Computed values

According to DFT-PBE, Na$_2$TeO$_4$ [Fddd, No. 70] has a shear modulus (Hill average) of 15.20 GPa, a Young's modulus (Hill average) of 39.33 GPa, a Poisson's ratio (Hill average) of 0.293, a longitudinal speed of sound in a polycrystal of 3.869 km/s and a transverse speed of sound in a polycrystal of 2.092 km/s.
According to DFT-HSE06, FeRuTe4 [P2/m, No. 10] (+1% uniaxial strain along [010]) has a calculated band gap of 1.07 eV.